Simulation summary

| Formula | Symmetry | Method | Resistivity at 300 K of a square wire 8 nm wide in r2SCAN [μΩ cm] |
|---|---|---|---|
| Sr2Pd2Cd | Immm | DFT (r2SCAN) | 18.1 |